Simulation summary

With RPBE, we obtain for a (100)-oriented Rh₂GeSb surface [P2₁/c] an E_ads of OH (RPBE) of 0.49 eV.
With RPBE, we obtain for a (111)-oriented NpAl₃ surface [Pm-3m] an E_ads of OH (RPBE) of -1.22 eV, a chlorine adsorption energy calculated with the RPBE functional of -1.73 eV and a ΔE_Cl* − ΔE_OH* from RPBE of -0.51 eV.
With RPBE, we obtain for the (001) surface of ThAgAu2 [Pmmn] an E_ads of OH (RPBE) of -1.66 eV.